Simulation summary

When the recoil ejection of Cl from the surface of hydroxylated α-Al2O3(0001), with 15.3 bridging OH per nm², then modified (OH replaced by Cl: 0.7 per nm²) (kick along the outward normal to the Cl atom, which has 1 Cl-Al bond to the surface and is outermost, 1.37 nm² cell at 0 K) is calculated with r2SCAN, the chlorine–aluminum bond length to the surface before the kick is 2.44 Å, the net Bader charge of the kicked chlorine atom prior to recoil is -0.82 e and the average QTAIM charge of the Al atoms directly bonded to it before the impulse is 2.49 e.